Calculated properties

Nb2Cr2C3(101) surface (#12) (nonmagnetic calculation) was studied in DFT (PBEsol), where its surface energy γ equals 2.49 J/m².
Within r2SCAN meta-GGA, the (2-1-11) surface of MoAlGe (P3212) is found to have a surface energy γ of 1.83 J/m².